* Ti₂O₂N (space group Immm): r²SCAN density 4.41 g/cm³, cohesive energy 6.74 eV/atom, states at Fermi level 0.283 per eV per atom
* Ba₄In₂O₇ (space group Cmcm): r2SCAN+rVV10 density 6.10 g/cm³, energy above competing phases 89 meV/atom, cohesive energy 5.07 eV/atom
* Cu₂O₃ (space group R3̄c): r2SCAN+U density 6.18 g/cm³, energy above competing phases 168 meV/atom
* ordered Sn₀.₈₇₅Ge₀.₁₂₅Se₂ (space group R3̄m): r²SCAN density 5.60 g/cm³, cohesive energy 3.18 eV/atom
* SrLa2Mn3Sn3 (space group P4/nmm): r²SCAN density 6.06 g/cm³, energy above competing phases 17 meV/atom, cohesive energy 3.81 eV/atom, states at Fermi level 0.11 per eV per atom
* Ba₄SnP₄ (space group P4̄3n): r2SCAN+rVV10 density 4.46 g/cm³, energy above competing phases 6 meV/atom, cohesive energy 4.09 eV/atom
* Ir2P (space group Fm-3m): PBEsol density 16.29 g/cm³, energy above competing phases -38 meV/atom, states at Fermi level 0.28 per eV per atom [experiment: density 16.163 g/cm³ (x-ray)]
* ordered WGe₀.₂₅Si₁.₇₅ (space group P4mm): r²SCAN density 10.21 g/cm³, energy above competing phases 29 meV/atom, cohesive energy 5.95 eV/atom, states at Fermi level 0.06 per eV per atom
* K₃MgBiCN₂ (space group P3m1): r2SCAN+rVV10 density 3.30 g/cm³, energy above competing phases 114 meV/atom, cohesive energy 3.59 eV/atom
* HfTi₄W₃ (space group R3̄m): r²SCAN density 11.27 g/cm³, cohesive energy 6.09 eV/atom, states at Fermi level 1.219 per eV per atom
* CaYB₃O₇ (space group Cmm2): r²SCAN density 4.07 g/cm³, energy above competing phases 32 meV/atom, cohesive energy 6.81 eV/atom
* Na3BeF5 (space group P-43m): r²SCAN density 2.58 g/cm³, cohesive energy 4.41 eV/atom